r2SCAN+rVV10 gives the reaction O-H* + MoO2Cl2 → O-MoO2Cl* + HCl at a full inhibitor layer of HCOOH (bound by HCOOH + OH* → CHO2* + H2O; 4.1 per nm²), less one molecule per cell, on amorphous SiO2 surface bearing 4.1 OH groups per nm² (slab cell with a surface area of 1.45 nm²) (remark: one patch of a glass that a learned potential made; the slab has a lower form) a partial charge of the reacting O atom at the transition state from Bader analysis of -1.45 e, a partial charge of the reacting H atom at the transition state from Bader analysis of 0.50 e, a partial charge of the reacting Mo atom at the transition state from Bader analysis of 2.60 e and a partial charge of the reacting Cl atom at the transition state from Bader analysis of -0.52 e.
r2SCAN+rVV10 predicts that the reaction O-[C4H12NSi]* + MoOCl4 → O-MoOCl3* + [C4H12NSi]Cl at a full inhibitor layer of bis(dimethylamino)dimethylsilane (bound by SiMe2(NMe2)2 + H* → SiC4H12N* + C2H7N; 1.8 per nm²), less one molecule per cell, on amorphous Al2O3 surface bearing 7.2 OH groups per nm² (slab cell with a surface area of 1.11 nm²) (remark: an unconfirmed saddle; one patch of a glass that a learned potential made; other bonds change too; the slab has a lower form) has a partial charge of the reacting O atom at the transition state from Bader analysis of -1.08 e, a partial charge of the reacting Si atom at the transition state from Bader analysis of 2.99 e, a partial charge of the reacting Mo atom at the transition state from Bader analysis of 2.52 e and a partial charge of the reacting Cl atom at the transition state from Bader analysis of -0.74 e.